Computed values

aqueous conversion of [Mn(C5H7O2)(H2O)4]⁺ (octahedral, sextet, ligand bound by 2 carbonyl O) to [Mn(C5H7O2)(H2O)3]⁺ (trigonal bipyramidal, sextet, ligand bound by 2 carbonyl O), balanced by liquid water; ligand, in any protonation state: acetylacetonate; PBE0-D3(BJ)/SMD//B3LYP-D4 with no outer waters (remark: not checked against measurements); standard Gibbs free energy change at 25 °C: 7.7 kJ/mol
unsupported 6-cation-layer Hf0.5Zr0.5O2 (001) slab cleaved from the tetragonal P42/nmc phase, Miller indices referred to a 3.6 × 3.6 × 5.2 Å cell, alternating Hf and Zr planes, 2 NH3 adsorbed per 26 Å² cell on each surface; PBEsol on r2SCAN+rVV10 geometries (remark: not checked against measurements; it may have no barrier to the lower form; sensitive to the arrangement of H; only metastable); absolute electrostatic potential energy difference between the vacuum regions on either side of the slab: 0.00 eV
NO on CsCl-type RuSi(110) with mixed Ru/Si termination, supercell area of 0.97 nm²; rev-vdW-DF2; φ (coverage 1.0 nm⁻²): 5.06 eV; mean Bader charge per adsorbate at 1.0 per nm²: -0.27 e; φ (coverage 4.1 nm⁻²): 5.05 eV; mean Bader charge per adsorbate at 4.1 per nm²: -0.67 e; φ (coverage 6.2 nm⁻²): 5.25 eV; mean Bader charge per adsorbate at 6.2 per nm²: -0.79 e
Sn3NiSr [I4mm], structure optimized with r2SCAN; LAK + Boltzmann transport with a constant relaxation time (remark: the same calculation in r2SCAN missed its lab check on Hall coefficients for a constant mean free path; a component's sign depends on the scattering that is assumed); ordinary RH at 295 K (H ∥ a, low-field limit, negative if electron-like): 4.75 ×10⁻¹⁰ m³/C; ordinary part of the weak-field Hall coefficient at 295 K for H//c (RH < 0 if electron-like): 4.22 ×10⁻¹⁰ m³/C; ordinary RH at 295 K (low-field limit, directional average, negative if electron-like): 4.57 ×10⁻¹⁰ m³/C
cubic AlP, Zr_Al defect, q = +1, without phonon-carrier scattering; HSE06 (partly with r2SCAN force constants) + T-matrix and Boltzmann transport (remark: the same calculation in r2SCAN missed its lab check on dopants that give free carriers; the defect's scattering is probably a little low; from a small supercell, whose images affect the defect strongly); κL at 300 K with 1 × 10¹⁷ defects/cm³: 105 W m-1 K-1; phononic thermal conductivity at 300 K with 1 × 10¹⁸ defects per cubic centimeter: 100 W m-1 K-1; lattice thermal conductivity at 300 K for a defect concentration of 1 × 10¹⁹ cm⁻³: 81.1 W m-1 K-1; kph (300 K, defect conc. 1e20 cm⁻³): 43.3 W m-1 K-1; lattice part of the thermal conductivity at 300 K with 1 × 10²¹ defects per cm³: 15.0 W m-1 K-1
reaction of adsorbed MoO2Cl2 with adsorbed H to form adsorbed MoO2Cl and adsorbed HCl on the Si-terminated (110) facet of Mo3Si; r2SCAN+rVV10//rev-vdW-DF2 (remark: the same calculation in rev-vdW-DF2 missed its lab check); Ea relative to separately adsorbed reactants: 1.18 eV
hydroxylated monoclinic ZrO2(-111) surface with a bridging OH density of 4.5 nm⁻², reaction (O)2Zr(NEtMe)2* + H2O → (O)2Zr(NEtMe)(OH)* + HNEtMe (co-reactant's ligand exchange; following O-H* + Zr(NEtMe)4 → O-Zr(NEtMe)3* + HNEtMe and then O-H* + O-Zr(NEtMe)3* → (O)2Zr(NEtMe)2* + HNEtMe; the grafted Zr is bonded to four O of the surface), 1.33 nm² supercell; rev-vdW-DF2//r2SCAN+rVV10 (remark: not checked against measurements; the reference surface relaxed to a lower form); adsorption energy before reaction, E(adsorbed) − E(separated): -1.24 eV; ΔE_rxn from the separated reactants to the separated products: 0.71 eV; reaction energy for the lowest-energy site found, between separated reactants and separated products: -0.43 eV; energy of the adsorbed products relative to the separated reactants, before desorption: -1.13 eV; energy required to desorb the gaseous product: 1.84 eV
gas-phase reaction Ir(acac)(C4H6) → Ir(C4H6) + acac, C4H6: butadiene, acac: acetylacetonato; a collision-limit estimate on r2SCAN-D4//PBE0-D3(BJ) (remark: not checked against measurements); log10 of an upper bound on the high-pressure rate constant in s⁻¹ at 200 °C: -33.2; log10 of an upper bound on the high-pressure rate constant in s⁻¹ at 300 °C: -23.6; log10 of an upper bound on the high-pressure rate constant in s⁻¹ at 400 °C: -17.0